Simulation summary

rev-vdW-DF2//r2SCAN+rVV10 run on amorphous Al2O3 surface with an OH density of 7.2 nm⁻², reaction O-H* + RuCpEt(CO)2 → O-RuEt(CO)2* + CpH (RuCpEt(CO)2 = dicarbonyl(cyclopentadienyl)(ethyl)ruthenium), simulation cell cross-section 1.11 nm² (remark: r2SCAN+rVV10 missed its lab check on barriers; a higher saddle may lie on the way; one patch of a glass that a learned potential made; the slab has a lower form) finished: ΔE‡ relative to the separated reactants = 0.51 eV
rev-vdW-DF2//r2SCAN+rVV10 run on amorphous SiO2 surface with an OH density of 4.1 nm⁻², reaction O-H* + AlEt3 → O-AlEt2* + C2H6 (AlEt3 = triethylaluminium) at a full inhibitor layer of (dimethylamino)trimethylsilane (bound by SiMe3(NMe2) + H* → SiC3H9* + C2H7N; 2.8 per nm²), simulation cell cross-section 1.45 nm² (remark: not checked against measurements; one patch of a glass that a learned potential made; the slab has a lower form) finished: ΔE‡ relative to the separated reactants = 1.16 eV, activation barrier from the adsorbed state = 1.75 eV, change in transition-state energy due to the inhibitor (inhibited − uninhibited, most favorable site on each) = 2.05 eV, reaction energy before product desorption, relative to the separated reactants = -1.89 eV, net reaction energy with reactants and products at infinite separation = -1.76 eV
HSE06-D3(BJ)//r2SCAN+rVV10 run on a-Si3N4 with 4.3 NH2/nm² and 4.3 NH/nm², reaction N-H* + HfCp(NMe2)3 → N-Hf(C5H5)(NMe2)2* + HNMe2 (HfCp(NMe2)3 = (cyclopentadienyl)tris(dimethylamido)hafnium) at a full inhibitor layer of trichloro(propyl)silane (bound by Si(nPr)Cl3 + H* → SiC3H7Cl2* + HCl; 2.6 per nm²), simulation cell cross-section 1.16 nm² (remark: not checked against measurements; from a constrained structure, not a true saddle; its edge-sharing tetrahedra may be unusually reactive; one patch of a glass that a learned potential made; the slab has a lower form) finished: ΔE‡ relative to the separated reactants = 2.71 eV, activation barrier from the adsorbed state = 3.53 eV, change in transition-state energy due to the inhibitor (inhibited − uninhibited, most favorable site on each) = 3.30 eV
rev-vdW-DF2//r2SCAN+rVV10 run on bare Ru(0001), reaction [C5H9O2]* + HfCp(NMe2)3 → NMe2* + [C5H9O2]Hf(C5H5)(NMe2)2* (HfCp(NMe2)3 = (cyclopentadienyl)tris(dimethylamido)hafnium) at a full inhibitor layer of pivalic acid (bound by tBuCOOH → C5H9O2* + ½ H2; 3.8 per nm²), 1.57 nm² cell (remark: not checked against measurements; from a constrained structure, not a true saddle; its electronic state is in doubt) finished: ΔE‡ relative to the separated reactants = 4.09 eV, activation barrier from the adsorbed state = 4.64 eV